Task: estimate the HSE06 result for tetragonal Al5FeHf in No. 123.
Answer: density of states within about 0.4 eV of the Fermi level 0.293 states/eV per atom

Q: What does HISS give for a neutral missing nickel atom (Va_{Ni}) in rhombohedral NiTa2V3 in No. 166 (periodic cell with 24 atoms)?
A: The density of states within about 0.4 eV of the Fermi level is 0.782 states/eV per atom.

Q: What does r2SCAN give for aluminum-site gallium (GaAl) in orthorhombic AlB4CrFe2 in No. 47 (1 in every 4 substituted)?
A: The density of states within about 0.4 eV of the Fermi level is 0.353 states/eV per atom, the spin polarisation near the Fermi level is 11.84 %, the net spin moment of the cell is 16.61 μB and the largest spin moment on one atom is 1.546 μB.

Q: What does HSE06 give for tetragonal Au8PbTi23 in No. 119?
A: The density of states within about 0.4 eV of the Fermi level is 0.664 states/eV per atom.

Task: estimate the PBEsol result for arsenic-site germanium (GeAs) in hexagonal AsAuEu in No. 194 (1 in every 8 substituted) (remark: doubtful).
Answer: density of states within about 0.4 eV of the Fermi level 2.550 states/eV per atom

Task: estimate the PBEsol result for a neutral scandium antisite on the lanthanum site (ScLa) in cubic Al2LaSc in No. 225 (periodic cell with 64 atoms).
Answer: density of states within about 0.4 eV of the Fermi level 0.526 states/eV per atom

Task: estimate the BEEF-vdW result for hexagonal Ba5Ga5Si in No. 187 (remark: doubtful).
Answer: density of states within about 0.4 eV of the Fermi level 0.412 states/eV per atom

Task: estimate the rMS-RPBEl result for orthorhombic Ag3Al3TiW in No. 47.
Answer: density of states within about 0.4 eV of the Fermi level 0.657 states/eV per atom

Task: estimate the LDA result for Ag2AuVS4 in I-42m.
Answer: density of states within about 0.4 eV of the Fermi level 0.261 states/eV per atom

Task: estimate the OFR2 result for triclinic C4HfNb5 in No. 2.
Answer: density of states within about 0.4 eV of the Fermi level 0.442 states/eV per atom

Q: What does r2SCAN give for boron-site sulfur (SB) in orthorhombic B2GeMn5 in No. 69 (1 in every 8 substituted)?
A: The density of states within about 0.4 eV of the Fermi level is 0.542 states/eV per atom and the largest spin moment on one atom is 2.972 μB.

Q: What does r2SCAN+SOC give for triclinic NbTaV5 in No. 2?
A: The density of states within about 0.4 eV of the Fermi level is 1.458 states/eV per atom.

Q: What does HSE12 give for Sc2Mn2Fe3CoC2 in Fmmm?
A: The density of states within about 0.4 eV of the Fermi level is 0.230 states/eV per atom, the spin polarisation near the Fermi level is -20.66 % and the largest spin moment on one atom is 3.287 μB.

Task: estimate the r2SCAN+SOC result for a neutral titanium antisite on the tantalum site (TiTa) in cubic O6Sr2TaTi in No. 225 (periodic cell with 40 atoms).
Answer: density of states within about 0.4 eV of the Fermi level 0.197 states/eV per atom

Task: estimate the MS0 result for Hf substituting for Ti in Ti2In5 in P4/mbm (1 in 8).
Answer: density of states within about 0.4 eV of the Fermi level 0.611 states/eV per atom

Task: estimate the r2SCAN+D3(BJ)+SOC result for scandium-site hafnium (HfSc) in L12 Ir3Sc in No. 221 (1 in every 8 substituted).
Answer: density of states within about 0.4 eV of the Fermi level 0.865 states/eV per atom